DFT results

Formula, System, Functional, Length of its Si-Si bond to the surface (before the kick) [Å], Mean Si-H bond length within the group (before the kick) [Å], Total Bader charge of the group (before the kick) [e]
Si(111) with an on-top H monolayer (one per top Si) plus an additional 3.5 HCl per nm², "recoil ejection of SiH3 from the surface, kick along the outward normal to the group SiH3 as a whole, which has 1 Si-Si bond to the surface and whose Si lies 0.89 Å below the highest atom, 1.15 nm² cell at 0 K", r2SCAN, 2.35, 1.48, 0.11